First-principles data

| Crystal | Symmetry | Case | Functional | Remark | Result |
|---|---|---|---|---|---|
| SnGeBi2Se5 | Cm | (010) surface, 8.7 Å film | rSCAN | doubtful: it includes the strain energy of another functional's geometry | γ_surf 0.22 J/m^2 |
| Ni₂Mg | Fd-3m | - | HSE06 | - | density of states N(E) averaged over approximately EF ± 0.4 eV 0.619 states/eV per atom |
| TlLaI | - | V_La⁰ defect in a sheet, 24-atom supercell | HSE06 | doubtful: a hybrid seldom loses a moment, so this one has probably kept a false state from its start | theoretical maximum gap around the Fermi energy 0.472 eV; theoretical E_LUMO − E_HOMO 0.000 eV; total magnetic moment per cell 0.000 μB; largest local magnetic moment (spin contribution) 0.000 μB |
| PdCo₅ | P4/mmm | (110) slab, 7.2 Å thick film | PBEsol | - | work function 4.81 eV |
| zircon-type CrYO₄ | - | (110) slab, 5.0 Å thick film | HSE06 | doubtful: this k-mesh is coarse for a metal | VBM depth below vacuum 7.06 eV |
| Ba8CuGa2 | C2/m | - | vdW-DF3-opt2 | doubtful: it includes the strain energy of another functional's geometry | formation energy per atom -0.15 eV per atom |
| Hf2ZrNb2S10 | P3m1 | Bi substituting for Nb (site 1 of 2), 1 in 6 | vdW-DF2 | - | density of states N(E) averaged over approximately EF ± 0.4 eV 0.366 states/eV per atom |
| ZnCu₅Sc₆ | Cmmm | (010) slab, 20.5 Å thick film | r2SCAN | - | theoretical band gap 0.00 eV |